Simulation summary

Calculations on Sc3Al2N5 (C2/m) with DFT (PBEsol) yield a vt (polycrystal) of 6.109 km/s and a Debye temperature from elastic wave velocities of 930.9 K. Calculations on La3AgO6 (P2/m) with DFT (PBEsol) yield a vt (polycrystal) of 2.586 km/s and a Debye temperature from elastic wave velocities of 349.5 K.